Calculated properties

cesium aluminate (space group Fd-3m), point defect V_{Al} (q = 0), 32-atom host supercell, chemical potentials taken from the elemental phases
functional: GGA-PBE
formation energy: 12.2 eV